Calculated properties

When Ir$_{3}$Mg$_{2}$Ta (space group Cmmm) is calculated with r²SCAN, the plasma frequency is 2.86 eV, the rms Fermi velocity is 5.31 ×10⁵ m/s, the resistivity times mean free path is 36.1 ×10⁻¹⁶ Ω m², the lowest plasma frequency is 1.89 eV, the highest plasma frequency is 3.25 eV and the resistivity times mean free path along best axis is 28.1 ×10⁻¹⁶ Ω m².
We ran HSE on AgCaO$_{2}$ (space group C2/m) and found that its theoretical band gap is 0.58 eV.